[r2SCAN, harmonic] Hf₂RuPdSn₂ (No. 115), element: Sn: one-dimensional root-mean-square displacement of tin at 298 K from r2SCAN = 0.076 angstrom